DFT results

formula, symmetry, case, theory, result
trigonal Hg₂Zn₄S₃Se₃, #156, "uniaxial ε_[0001] = +2%, ε_⊥ = 0", DFT-HSE06, "theoretical direct gap E_g,dir 1.402 eV; strain energy 3.363 meV per atom; stress along the uniaxial loading direction (positive for tension) 2.268 GPa"
Ti2Pt2GaSb, I-42d, -, DD-RSH-CAM, "theoretical direct gap E_g,dir 1.157 eV"